Calculated properties

When the neutral point defect Vac(O) (site 2 of 3) in monoclinic calcium metavanadate (CaV2O6) [C2/m, no. 12] (27-atom simulation cell) is calculated with DFT (PBEsol), the net spin moment of the cell is 2 μB.
When the point defect N(O) (site 2 of 3) in monoclinic GeSi2O6 [C2, no. 5] (x_N = 16.7%) is calculated with DFT (PBEsol), the net spin moment of the cell is 1 μB and the largest spin moment on one atom is 0.557 μB.
When the neutral point defect H(i) in orthorhombic InAl2As2Sb [Imm2, no. 44] (30-atom simulation cell) is calculated with r2SCAN meta-GGA (remark: doubtful), the net spin moment of the cell is 0.175 μB and the largest spin moment on one atom is 0.008 μB.
When the neutral point defect V(P) in rhombohedral Al2NP [R3m, no. 160] (28-atom simulation cell) is calculated with DFT (PBEsol), the net spin moment of the cell is 0.926 μB and the largest spin moment on one atom is 0.111 μB.
When the neutral point defect V(Ca) in tetragonal calcium selenate (CaSeO4) [I4_1/a, no. 88] (24-atom simulation cell) is calculated with DFT (PBEsol), the net spin moment of the cell is 2 μB and the largest spin moment on one atom is 0.196 μB.
We ran DFT (PBE) on the point defect As(S) (site 2 of 3) in trigonal Hf4S7Se [P3m1, no. 156] (on 1 of 21 sublattice sites) (remark: doubtful) and found that its net spin moment of the cell is 0.176 μB and its largest spin moment on one atom is 0.052 μB.
We ran DFT (PBE) on Cr substituting for Co in Ba2H6CoO6 [P21/c] (1 in 4) and found that its net spin moment of the cell is 13 μB and its largest spin moment on one atom is 2.957 μB.
We ran DFT (PBE) on a neutral F vacancy (site 3 of 4) in CsP4F13 [I-4] (36-atom cell) (remark: doubtful) and found that its net spin moment of the cell is 0.333 μB and its largest spin moment on one atom is 0.017 μB.
We ran PBEsol+D3(BJ) on the neutral point defect V(Zn) in triclinic zinc metasilicate (ZnSiO3) [P-1, no. 2] (30-atom simulation cell) (remark: doubtful: the moment doesn't fit the electron count, so bands are partly filled on this k-mesh) and found that its net spin moment of the cell is 1.239 μB and its largest spin moment on one atom is 0.116 μB.
When the neutral point defect V(Al) in galaxite (manganese aluminate) (28-atom simulation cell) is calculated with DFT (PBEsol) (remark: doubtful), the net spin moment of the cell is 0.000 μB and the largest spin moment on one atom is 3.793 μB.
When the neutral point defect V(Sc) (site 1 of 2) in monoclinic Y2Sc3N5 [C2/m, no. 12] (30-atom simulation cell) is calculated with DFT (PBEsol), the net spin moment of the cell is 1.061 μB and the largest spin moment on one atom is 0.122 μB.
When the neutral point defect V(Mo) (next to 6 Se) in hexagonal MoSeTe [P-6m2, no. 187] (24-atom simulation cell) is calculated with rev-vdW-DF2 (remark: doubtful: the moment doesn't fit the electron count, so bands are partly filled on this k-mesh), the net spin moment of the cell is 1.476 μB and the largest spin moment on one atom is 0.318 μB.
We ran r²SCAN+rVV10 on Bi substituting for S (site 5 of 5) in Mo4S5Se3 [P3m1] (1 in 15) (remark: doubtful: the moment doesn't fit the electron count, so bands are partly filled on this k-mesh) and found that its net spin moment of the cell is 0.875 μB and its largest spin moment on one atom is 0.227 μB.
We ran RPBE on Bi substituting for Ti (site 2 of 2) in BaSrTi2O6 [R3m] (25% Bi) (remark: doubtful) and found that its net spin moment of the cell is 0.440 μB and its largest spin moment on one atom is 0.083 μB.
We ran DFT (PBEsol) on Sb substituting for Te in a sheet of InTe (1 in 18) and found that its net spin moment of the cell is 1 μB and its largest spin moment on one atom is 0.391 μB.
We ran r2SCAN meta-GGA on the point defect Au(Cd) in cubic perovskite cesium cadmium bromide [Pm-3m, no. 221] (x_Au = 25%) and found that its net spin moment of the cell is 1 μB and its largest spin moment on one atom is 0.357 μB.
When the point defect Ag(Zn) in cubic Mg3ZnS4 [Pm-3m, no. 221] (on 1 of 4 sublattice sites) is calculated with r2SCAN meta-GGA (remark: doubtful), the net spin moment of the cell is 0.407 μB and the largest spin moment on one atom is 0.072 μB.
We ran PW91 on the neutral point defect V(Mn) in tetragonal NaMnSb [P4/nmm, no. 129] (24-atom simulation cell) and found that its net spin moment of the cell is 3.003 μB and its largest spin moment on one atom is 3.955 μB.
We ran r2SCAN meta-GGA on the point defect Ti(Sc) (site 2 of 2) in tetragonal YSc2InN4 [I-4m2, no. 119] (x_Ti = 25%) (remark: doubtful) and found that its net spin moment of the cell is 0.299 μB and its largest spin moment on one atom is 0.176 μB.
When the neutral point defect V(Ge) (site 7 of 8) in trigonal Ge2Si [P3m1, no. 156] (48-atom simulation cell) is calculated with DFT-LDA (remark: doubtful), the net spin moment of the cell is 0.002 μB.
When Si substituting for Al (site 1 of 3) in InAl3N4 [P3m1] (1 in 12) is calculated with r2SCAN meta-GGA (remark: doubtful), the net spin moment of the cell is 0.125 μB and the largest spin moment on one atom is 0.016 μB.
When the point defect N(O) (site 2 of 2) in tetragonal HfTiSi2O8 [I-4m2, no. 119] (on 1 of 24 sublattice sites) is calculated with DFT (PBE), the net spin moment of the cell is 1 μB and the largest spin moment on one atom is 0.508 μB.
We ran DFT (PBEsol) on Cu substituting for Cd in ZnCdGeSiO6 [R3] (1 in 4) and found that its net spin moment of the cell is 0.998 μB and its largest spin moment on one atom is 0.606 μB.
When the point defect Sb(Se) (site 1 of 3) in monoclinic SnSSe [Cm, no. 8] (on 1 of 9 sublattice sites) is calculated with PBE+D3(BJ) (remark: doubtful), the net spin moment of the cell is 0.353 μB and the largest spin moment on one atom is 0.045 μB.
When the point defect In(Ge) in β-germanium nitride (on 1 of 12 sublattice sites) is calculated with rSCAN, the net spin moment of the cell is 1 μB and the largest spin moment on one atom is 0.193 μB.
When the neutral point defect V(Ti) (site 1 of 2) in orthorhombic WTi3O8 [Cmmm, no. 65] (24-atom simulation cell) is calculated with r2SCAN meta-GGA, the net spin moment of the cell is 0.000 μB and the largest spin moment on one atom is 0.000 μB.
We ran DFT (PBE) on the point defect C(N) (3-fold site) in orthorhombic Al2InN3 [Cmc2_1, no. 36] (on 1 of 18 sublattice sites) and found that its net spin moment of the cell is 1 μB and its largest spin moment on one atom is 0.315 μB.
We ran DFT (PBE) on the neutral point defect V(N) in orthorhombic boron nitride (BN) [Cmc2_1, no. 36] (biaxial ε∥ = -3% on (10-10), 32 atoms/cell) and found that its net spin moment of the cell is 1 μB and its largest spin moment on one atom is 0.484 μB.
We ran r2SCAN meta-GGA on As substituting for S in Zr2N2S [P63/mmc] (25% As) (remark: doubtful) and found that its net spin moment of the cell is 0.076 μB and its largest spin moment on one atom is 0.041 μB.
When the neutral point defect V(B) in cubic AlB3P4 [P-43m, no. 215] (32-atom simulation cell) is calculated with PBE+D3(BJ) (remark: doubtful: the moment doesn't fit the electron count, so bands are partly filled on this k-mesh), the net spin moment of the cell is 0.778 μB and the largest spin moment on one atom is 0.117 μB.
When the neutral point defect Al(Sb) (next to 1 Al and 3 In) in trigonal InAlSb2 [P3m1, no. 156] (36-atom simulation cell) is calculated with optB88-vdW (remark: doubtful), the net spin moment of the cell is 0.169 μB and the largest spin moment on one atom is 0.038 μB.
When vanadium substituting for Al in sapphire (aluminum oxide) (on 1 of 16 sublattice sites) is calculated with DFT (PBE), the net spin moment of the cell is 1.999 μB and the largest spin moment on one atom is 1.815 μB.